## AB-type thermal ALD of Ru on Ru(10-15) (A = Ru(C6H6)(chd), B = CH3OH), doses: 10 Pa for 2 s then 100 Pa for 10 s, with 5 s purges, chd: 1,3-cyclohexadiene
a mean-field microkinetic model on r²SCAN+rVV10//rev-vdW-DF2 (worse than guessing on published processes) results
remark: this model missed its lab check; every site acts as a step edge in the model; the precursor already loosens a ligand as it lands; the model has no sink for the precursor's carbon, so any that stays limits growth; no growth of Ru, with solid C favoured; that may be false, as this functional puts deposition too far uphill
net Ru growth per cycle (100 °C): 0.00 atoms/nm²
net Ru growth per cycle (200 °C): 0.00 atoms/nm²
net Ru growth per cycle (300 °C): 0.00 atoms/nm²
net Ru growth per cycle (400 °C): 0.00 atoms/nm²